According to HSE06 with spin–orbit coupling, electrons in Ba4O3 (space group P-43m) has a largest ratio of power factor to scattering time at room temperature of 22 ×10¹⁰ W/(m K² s), a largest ratio of power factor to scattering time at 600 K of 45 ×10¹⁰ W/(m K² s) and a largest ratio of power factor to scattering time at 900 K of 58 ×10¹⁰ W/(m K² s).

According to r2SCAN+rVV10, orthorhombic metaboric acid (H$_{3}$B$_{3}$O$_{6}$) (remark: has imaginary modes; without LO-TO splitting) has a highest Γ-point phonon frequency of 3494 1/cm.

According to r²SCAN, MgCdS$_{2}$ (space group Pna2$_{1}$, no. 33) (remark: without LO-TO splitting) has a highest Γ-point phonon frequency of 351 1/cm.

According to r²SCAN, β-Si3N4 (space group P63/m) (at 600 K) has a median group velocity v$_{g}$ of the heat carriers in the most thermally resistive direction of 4.4 km s⁻¹ and a median phonon scattering time for heat-carrying modes in the direction of poorest heat conduction of 21 ps.

According to r²SCAN, MgPdF$_{6}$ (space group R-3, no. 148) (at T = 600 K) has a cutoff frequency for 50% of the phonon heat transport in 100 nm grains of 73 1/cm and a cutoff frequency for 90% of the phonon heat transport in 100 nm grains of 221 1/cm.

At the r²SCAN level, ZnPdGaO$_{4}$ (space group C2/m, no. 12) (at T = 600 K) shows a frequency at which the normalised accumulated lattice thermal conductivity reaches 50% of 72 1/cm and a frequency at which the normalised accumulated lattice thermal conductivity reaches 90% of 187 1/cm.

At the r2SCAN+rVV10 level, Ba$_{3}$SrS$_{4}$ (space group Cmmm, no. 65) (at T = 600 K) shows a cutoff frequency for 50% of the phonon heat transport in 100 nm grains of 53 1/cm and a cutoff frequency for 90% of the phonon heat transport in 100 nm grains of 118 1/cm.

At the r2SCAN+rVV10 level, InSbTe$_{2}$ (space group R3m, no. 160) (remark: may be too low, without LO-TO splitting) shows a maximum phonon frequency of 159 1/cm.

According to r2SCAN+rVV10, BaCuSb (space group P6$_{3}$/mmc, no. 194) (remark: without LO-TO splitting) has a highest Γ-point phonon frequency of 168 1/cm.

At the r²SCAN level, DyPdGa (space group Pnma, no. 62) shows a Drude plasma energy of 3.9 eV, a ⟨v_F²⟩^(1/2) of 0.47 ×10⁶ m/s, a logarithmic average phonon frequency ω$_{log}$ of 9.1 meV, an Allen–Dynes root-mean-square phonon frequency ω$_{2}$ of 12 meV, a λ⟨ω²⟩ of 76 meV² and an energy below which phonons contribute 50% of the EPC constant λ of 9.4 meV.

At the r²SCAN level, Sr$_{2}$NdBiO$_{6}$ (space group P2$_{1}$/c, no. 14) (at T = 300 K) shows a phononic part of the thermal conductivity of 2.5 W/m-K, a lattice thermal conductivity κ$_{l}$ in the absence of isotopic disorder of 2.5 W/m-K, a lattice thermal conductivity at a crystallite size of 100 nm of 1.9 W/m-K, a phonon thermal diffusivity of 1.1 mm²/s, a C$_{V}$ per unit volume of 2.24 MJ/(m³ K) and a C$_{v}$-weighted anharmonic phonon linewidth as % of frequency of 3.7.

At the r2SCAN+U level, NiVO$_{3}$ (space group P-1, no. 2) (at T = 300 K) shows a frequency at which the normalised accumulated lattice thermal conductivity reaches 50% of 83 1/cm and a frequency at which the normalised accumulated lattice thermal conductivity reaches 90% of 225 1/cm.